DFT results

At the r2SCAN+rVV10 level, (0001)-oriented wurtzite Al0.86B0.14N between short-circuited nitrogen-terminated TiN(111) electrodes (8 cation planes, ordered alloy with zigzag chains of the minority cation, rock-salt TiN strained to the film, single domain, planes counted from the interface the polarization points away from) (remark: not checked against measurements; an electrode reconstructed; an interface reacted) shows an average cation charge from Bader analysis in cation layer 7 of 2.36 e and an average cation charge from Bader analysis in cation layer 8 of 2.37 e.